Calculated properties

ordered Hf₀.₅Zr₀.₅O₂ (No. 4), W(Hf) center, an ordered alloy; HSE06; shortest W–O bond length, q = +2: 1.81 Å; off-center displacement of W (charge state +2): 0.03 Å; shortest W–O bond length, q = +1: 1.93 Å; off-center displacement of W (charge state +1): 0.03 Å; shortest W–O bond length, q = 0: 2.04 Å; off-center displacement of W (charge state 0): 0.05 Å